an O vacancy near the interface of amorphous Al2O3 on amorphous InGa3Zn2O8, 4.0 Å into the amorphous Al2O3 from interface 2, at a site bonded to 3 Al by DFT-r2SCAN (remark: one site in one model; shallow levels aren't counted; the defect moves or rebonds away from this site; a lower structure may be missing) -> stable charge across the gap of amorphous InGa3Zn2O8 2 e
an O vacancy near the interface of amorphous HfO2 on amorphous InGa3Zn2O8, 1.0 Å into the amorphous HfO2 from interface 1 by TASK (remark: one site in one model; shallow levels aren't counted; includes a wider rearrangement of the stack; a lower structure may be missing) -> stable charge across the gap of amorphous InGa3Zn2O8 2 e